crystal, space group, system, method, remark, result
β-Ga2O3, C2/m, "interstitial Cr, with the pure elements as reservoirs", DFT-HSE06, a lower state may be missing; a hybrid suits this metal reservoir poorly; not checked against measurements, "formation energy with the Fermi level at midgap -0.85 eV; defect charge state q (EF at midgap) 3 e; defect formation energy ΔHD,q (q = +4, EF = EV) -8.08 eV; defect formation energy ΔHD,q (q = +3, EF = EV) -7.19 eV; defect formation energy ΔHD,q (q = +2, EF = EV) -3.63 eV; defect formation energy ΔHD,q (q = +1, EF = EV) 0.18 eV"
monoclinic HfO2, P21/c, "interstitial P, with the pure elements as reservoirs", DFT-HSE06, a lower state may be missing; not checked against measurements, "formation energy with the Fermi level at midgap 2.55 eV; defect charge state q (EF at midgap) 3 e; defect formation energy ΔHD,q (q = +3, EF = EV) -5.97 eV; defect formation energy ΔHD,q (q = +1, EF = EV) 1.23 eV; defect formation energy ΔHD,q (q = -1, EF = EV) 9.58 eV; defect formation energy ΔHD,q (q = -3, EF = EV) 18.53 eV"
cubic AlSb, -, "Co substituting for Al (CoAl), with the pure elements as reservoirs", rev-vdW-DF2 with HSE06 band edges, not checked against measurements, formation energy with the Fermi level at midgap 1.75 eV; defect charge state q (EF at midgap) -1 e
zinc-blende GeSi, -, "Au substituting for Ge (AuGe), with the pure elements as reservoirs", r2SCAN with HSE06 band edges, not checked against measurements, formation energy with the Fermi level at midgap 1.45 eV; defect charge state q (EF at midgap) 0.00 e
B-Ta2O5, -, "Er substituting for Ta (ErTa), with the pure elements as reservoirs", r2SCAN with HSE06 band edges, the guest's 4f shell is frozen; not checked against measurements, formation energy with the Fermi level at midgap 1.27 eV; defect charge state q (EF at midgap) -2 e
fluorite CaF2, -, "Si substituting for Ca (SiCa), with the pure elements as reservoirs", rev-vdW-DF2 with HSE06 band edges, not checked against measurements, formation energy with the Fermi level at midgap 4.82 eV; defect charge state q (EF at midgap) 2 e
alpha-As2Se3, -, "S substituting for Se (SSe), on the 4e site with 2 As neighbours at a mean 2.41 Å, with the pure elements as reservoirs", r2SCAN+rVV10 with HSE06 band edges, not checked against measurements, formation energy with the Fermi level at midgap -0.09 eV; defect charge state q (EF at midgap) 0.00 e
ZrO2, Pca2_1, "Ge substituting for Zr (GeZr), with the pure elements as reservoirs", DFT-HSE06, a hybrid suits this metal reservoir poorly; not checked against measurements, "formation energy with the Fermi level at midgap 6.86 eV; defect charge state q (EF at midgap) 0.00 e; defect formation energy ΔHD,q (q = +2, EF = EV) 4.83 eV; defect formation energy ΔHD,q (q = 0, EF = EV) 6.86 eV; defect formation energy ΔHD,q (q = -2, EF = EV) 14.55 eV"
ferroelectric LiNbO3, R3c, "Si on O's site, with the pure elements as reservoirs", rev-vdW-DF2 with HSE06 band edges, an unsure finite-size correction; not checked against measurements, formation energy with the Fermi level at midgap -1.20 eV; defect charge state q (EF at midgap) 6 e
GaInZnO4, R3m, "Bi substituting for Ga (BiGa), with the pure elements as reservoirs", rev-vdW-DF2 with HSE06 band edges, not checked against measurements, formation energy with the Fermi level at midgap 3.51 eV; defect charge state q (EF at midgap) 0.00 e
zinc-blende GaSb, -, "Te substituting for Sb (TeSb), with the pure elements as reservoirs", DFT-HSE06, an unsure finite-size correction; not checked against measurements, "formation energy with the Fermi level at midgap 0.07 eV; defect charge state q (EF at midgap) 1 e; defect formation energy ΔHD,q (q = +1, EF = EV) -0.37 eV"
alpha-quartz SiO2, -, "interstitial F atom (F_i), with the pure elements as reservoirs", r2SCAN with HSE06 band edges, a lower state may be missing; not checked against measurements, formation energy with the Fermi level at midgap -1.03 eV; defect charge state q (EF at midgap) -1 e
β-MoSi2, P6_222, "Sb substituting for Si (SbSi), with the pure elements as reservoirs", DFT-HSE06, an unsure finite-size correction; not checked against measurements, "formation energy with the Fermi level at midgap 2.88 eV; defect charge state q (EF at midgap) 1 e; defect formation energy ΔHD,q (q = +1, EF = EV) 2.62 eV"
2H-MoSe2, -, "interstitial Ni atom (Ni_i), with the pure elements as reservoirs", rev-vdW-DF2 with HSE06 band edges, a lower state may be missing; not checked against measurements, formation energy with the Fermi level at midgap 0.88 eV; defect charge state q (EF at midgap) 0.00 e
B3 AlAs, -, "interstitial P atom (P_i), with the pure elements as reservoirs", DFT-HSE06, a lower state may be missing; not checked against measurements, "formation energy with the Fermi level at midgap 3.23 eV; defect charge state q (EF at midgap) -1 e; defect formation energy ΔHD,q (q = -1, EF = EV) 4.27 eV"
3C-SiC, F-43m, "Ag on Si's site, with the pure elements as reservoirs", DFT-HSE06, not checked against measurements, "formation energy with the Fermi level at midgap 7.17 eV; defect charge state q (EF at midgap) 0.00 e; defect formation energy ΔHD,q (q = +1, EF = EV) 6.78 eV; defect formation energy ΔHD,q (q = 0, EF = EV) 7.17 eV; defect formation energy ΔHD,q (q = -1, EF = EV) 8.75 eV; defect formation energy ΔHD,q (q = -2, EF = EV) 10.84 eV"
B3 AlP, -, "interstitial Co atom (Co_i), with the pure elements as reservoirs", r2SCAN with HSE06 band edges, a lower state may be missing; not checked against measurements, formation energy with the Fermi level at midgap 1.28 eV; defect charge state q (EF at midgap) 1 e
ZrHfO4, Cmmm, "Na substituting for Hf (NaHf), with the pure elements as reservoirs", rev-vdW-DF2 with HSE06 band edges, not checked against measurements, formation energy with the Fermi level at midgap 6.76 eV; defect charge state q (EF at midgap) -3 e
zinc-blende InP, F-43m, "Cd substituting for In (CdIn), with the pure elements as reservoirs", r2SCAN+rVV10 with HSE06 band edges, not checked against measurements, formation energy with the Fermi level at midgap 0.84 eV; defect charge state q (EF at midgap) -1 e
GeSi3, P-4m2, "In substituting for Ge (InGe), an ordered alloy, with the pure elements as reservoirs", rev-vdW-DF2 with HSE06 band edges, not checked against measurements, formation energy with the Fermi level at midgap 1.40 eV; defect charge state q (EF at midgap) -1 e
InSb-I, -, "Zr substituting for In (ZrIn), with the pure elements as reservoirs", rev-vdW-DF2 with HSE06 band edges, an unsure finite-size correction; not checked against measurements, formation energy with the Fermi level at midgap 0.45 eV; defect charge state q (EF at midgap) 1 e
zinc-blende GaP, -, "interstitial Ta atom (Ta_i), with the pure elements as reservoirs", r2SCAN with HSE06 band edges, a lower state may be missing; not checked against measurements, formation energy with the Fermi level at midgap 4.24 eV; defect charge state q (EF at midgap) 1 e
CdI2-type HfS2, -, "interstitial Cl atom (Cl_i), with the pure elements as reservoirs", r2SCAN+rVV10 with HSE06 band edges, a lower state may be missing; the guest may have taken a host atom's site; not converged with the cell's size; not checked against measurements, formation energy with the Fermi level at midgap 0.65 eV; defect charge state q (EF at midgap) 1 e
Al3YN4, Cm, "Mo substituting for Al (MoAl), an ordered alloy, on the 2a site with 4 N neighbours at a mean 1.95 Å, with the pure elements as reservoirs", rev-vdW-DF2 with HSE06 band edges, not checked against measurements, formation energy with the Fermi level at midgap 2.95 eV; defect charge state q (EF at midgap) 2 e
rhombohedral Sb2Te3, R-3m, "interstitial B, with the pure elements as reservoirs", r2SCAN+rVV10 with HSE06 band edges, an unsure finite-size correction; a lower state may be missing; not checked against measurements, formation energy with the Fermi level at midgap 2.24 eV; defect charge state q (EF at midgap) 1 e
rutile TiO2, -, "interstitial Au atom (Au_i), with the pure elements as reservoirs", rev-vdW-DF2 with HSE06 band edges, a lower state may be missing; not checked against measurements, formation energy with the Fermi level at midgap 4.13 eV; defect charge state q (EF at midgap) 3 e
2H-MoS2, -, "Gd substituting for Mo (GdMo), with the pure elements as reservoirs", DFT-HSE06, not converged with the cell's size; a hybrid suits this metal reservoir poorly; the guest's 4f shell is frozen; not checked against measurements, "formation energy with the Fermi level at midgap 0.78 eV; defect charge state q (EF at midgap) -1 e; defect formation energy ΔHD,q (q = -1, EF = EV) 1.50 eV"
2H-WSe2, P63/mmc, "Mn on W's site, with the pure elements as reservoirs", r2SCAN+rVV10 with HSE06 band edges, not checked against measurements, formation energy with the Fermi level at midgap 1.37 eV; defect charge state q (EF at midgap) 0.00 e
zinc-blende GaAs, F-43m, "Fe on Ga's site, with the pure elements as reservoirs", r2SCAN with HSE06 band edges, not checked against measurements, formation energy with the Fermi level at midgap 1.60 eV; defect charge state q (EF at midgap) -1 e
Te-I, -, "interstitial Ru atom (Ru_i), with the pure elements as reservoirs", rev-vdW-DF2 with HSE06 band edges, an unsure finite-size correction; a lower state may be missing; not checked against measurements, formation energy with the Fermi level at midgap 1.36 eV; defect charge state q (EF at midgap) 0.00 e
cubic In2O3, -, "Mn substituting for In (MnIn), on the 24d site with 6 O neighbours at a mean 2.19 Å, with the pure elements as reservoirs", DFT-HSE06, a lower state may be missing; a hybrid suits this metal reservoir poorly; not checked against measurements, "formation energy with the Fermi level at midgap -0.92 eV; defect charge state q (EF at midgap) 1 e; defect formation energy ΔHD,q (q = +1, EF = EV) -2.23 eV; defect formation energy ΔHD,q (q = 0, EF = EV) -0.71 eV"
rhombohedral BaTiO3, R3m, "interstitial Ar, with the pure elements as reservoirs", DFT-HSE06, a lower state may be missing; the guest may have taken a host atom's site; not checked against measurements, "formation energy with the Fermi level at midgap 7.20 eV; defect charge state q (EF at midgap) 2 e; defect formation energy ΔHD,q (q = +3, EF = EV) 2.06 eV; defect formation energy ΔHD,q (q = +2, EF = EV) 2.92 eV; defect formation energy ΔHD,q (q = 0, EF = EV) 7.96 eV"